DFT results

SevenNet-l3i5 (machine-learned potential) predicts that Y2ScRh3Ni3In3 [Imm2] has a bulk modulus K of 108 GPa.
SevenNet-0+D3(BJ) (machine-learned potential) gives RbK₄AuSb₂ [R-3m, #166] a bulk modulus K of 15 GPa.
DFT (LDA) predicts that ordered CdSe₀.₅S₀.₂₅Te₀.₂₅ [Cmmm, #65] has a bulk modulus K of 73 GPa.
MACE-MPA-0 (machine-learned potential) predicts that NiZn₂Al₆ [P-62m, #189] has a bulk modulus K of 77 GPa.
PET-OMat-S (machine-learned potential) gives RbTlBa₂Br₆ [R3, #146] a bulk modulus K of 14 GPa.
LDA+SOC gives SrCaSb [I4/mmm, #139] a bulk modulus K of 38 GPa.
DFT-PBEsol predicts that NiIn₂ [I4/mcm, #140] has a bulk modulus K of 90 GPa.
MACE-MPA-0 (machine-learned potential) gives HfWN [P31m, #157] a bulk modulus K of 154 GPa.